Simulation summary

Calculations on Ra3CaO4 (Cmmm, orthorhombic) with HSE yield a formation energy of -2.40 eV/atom.

Calculations on HgMoN2 (P63mc, hexagonal) with PET-OMat-S (machine-learned potential) yield a formation energy of 0.09 eV/atom.

With PET-MAD-S 1.6 (machine-learned potential), we obtain for Pb2SnS3 (Pmmn) a formation energy of -0.62 eV/atom.

With MS1, we obtain for WC-type molybdenum phosphide a formation energy of -0.55 eV/atom.

With rVV10, we obtain for Al4Se4BrClI2 (P1, triclinic) a formation energy of -1.04 eV/atom.

Calculations on CsKMg2As2 (P4mm, tetragonal) with GGA-PBEsol yield a formation energy of -0.67 eV/atom.

With HSE, we obtain for TiPtSi (P63mc, hexagonal) a formation energy of -1.07 eV/atom.

Calculations on LiNi4Sb (F-43m, cubic) with r²SCAN yield a formation energy of -0.05 eV/atom.